compound, system, functional, remark, ΔE of dissociation at 0 K [eV]
the gas-phase dissociation AlF2Cl⁺ → AlF2 + Cl⁺, -, ωB97M-V//ωB97X-D3(BJ), not checked against measurements, 5.83
the gas-phase dissociation SeOBr⁻ → SeO⁻ + Br, -, ωB97M-V//ωB97X-D3(BJ), not checked against measurements; a ground state's spin is unsure, 2.52
the gas-phase dissociation CF3C≡CF⁺ → CF3 + C2F⁺, parent molecule: tetrafluoropropyne, ωB97M-V//ωB97X-D3(BJ), not checked against measurements, 4.91
breakup of the loosely bound anionic complex InBr3(CO)⁻ into free Br⁻ and neutral InBr2(CO) in vacuum, -, ωB97M-V//ωB97X-D3(BJ), not checked against measurements, 2.23
gas-phase dissociation ScCl2(OEt)⁺ → ScCl2⁺ + OEt, -, ωB97M-V//ωB97X-D3(BJ), not checked against measurements; a structure keeps a stray imaginary mode, 2.29
the gas-phase dissociation HfCp(NMe2)3⁺ → HfCp(NMe2)2⁺ + NMe2, -, ωB97M-V//ωB97X-D3(BJ), not checked against measurements, 2.38
formation of the F⁺ fragment ion from gaseous TiF2(OH)⁺ by neutral loss of TiF(OH), -, ωB97M-V//ωB97X-D3(BJ), not checked against measurements, 15.03
gas-phase dissociation RhCp(CO)(NCMe)⁺ → RhCp(NCMe)⁺ + CO, NCMe: acetonitrile, ωB97M-V//ωB97X-D3(BJ), not checked against measurements; far from the other functionals, 1.51
the gas-phase dissociation WH2Cl2⁺ → WH2Cl + Cl⁺, -, ωB97M-V//ωB97X-D3(BJ), not checked against measurements, 9.21
"reaction LaH3⁺(g, rearranged) → LaH2(g) + H⁺(g)", -, ωB97M-V//ωB97X-D3(BJ), not checked against measurements, 9.86
gas-phase dissociation HfCl4(NMe3)⁻ → HfCl4⁻ + NMe3, -, ωB97M-V//ωB97X-D3(BJ), not checked against measurements, 0.62
the gas-phase dissociation TaF2Cl2⁻ → TaF2Cl + Cl⁻, -, ωB97M-V//ωB97X-D3(BJ), not checked against measurements, 2.61
InH(OH)⁻(g) → In(OH)⁻(g) + H(g), -, ωB97M-V//ωB97X-D3(BJ), not checked against measurements, 2.59
the gas-phase dissociation HfOCl⁺ → HfO + Cl⁺, -, ωB97M-V//ωB97X-D3(BJ), not checked against measurements, 9.53
loss of CO⁺ from gaseous FeBr(CO)3⁺ to leave neutral FeBr(CO)2, -, ωB97M-V//ωB97X-D3(BJ), not checked against measurements; far from the other functionals; a ground state's spin is unsure, 7.30
gas-phase dissociation Co(SiCl3)(CO)⁺ (rearranged) → Co(SiCl3)⁺ (rearranged) + CO, -, ωB97M-V//ωB97X-D3(BJ), not checked against measurements; a ground state's spin is unsure, 1.70